{"compound": "TiTaAl4", "space_group": "Cmcm", "method": "MACE-MPA-0 (machine-learned potential)", "formation energy per atom [eV per atom]": -0.35}
{"compound": "PtIn₅", "space_group": "P2₁/m, no. 11", "method": "BEEF-vdW", "remark": "doubtful: it includes the strain energy of another functional's geometry", "formation energy per atom [eV per atom]": -0.13}